Within r2SCAN on HSE06 geometries, Co on Al's site in wurtzite AlN (P63mc) (charge +1, spin 5/2, about C3v symmetry, nucleus: N with 4 Al at 1.88 to 1.91 Å, 3.08 Å from the atom with the most spin) (remark: in a test radical the isotropic part was over 25% off the all-electron value) is found to have an isotropic hyperfine parameter A_iso of ¹⁴N of -0.27 MHz and a nitrogen-14 anisotropic hyperfine parameter (A∥ − a)/2 of 0.14 MHz.